DFT results

According to HSE06 on r2SCAN geometries, an In atom (neighbours O at 2.13, 2.16, 2.17, 2.17, 2.18 and 2.20 Å; nearest metal In at 3.09 Å; 4.69 Å from the defect) at an O vacancy (charge +1; the missing O was bonded to 3 In and 1 Ga; nearest metals In at 2.0 Å, In at 2.1 Å, In at 2.4 Å, Ga at 2.4 Å and Ga at 2.9 Å) in a-InGaZnO4 (remark: not checked against measurements; a learned potential made the glass; this method's Ga and In couplings were 30 to 70% too small in two measured radicals; the isotropic part lacks core polarization; this form is never the stable one in HSE06) has an isotropic ¹¹⁵In HFCC of 93.0 MHz, a principal ¹¹⁵In hyperfine coupling constant of least magnitude of 89.0 MHz, a ¹¹⁵In HFCC (intermediate-magnitude principal component) of 90.0 MHz and a largest-magnitude eigenvalue of the In-115 hyperfine matrix of 99.0 MHz.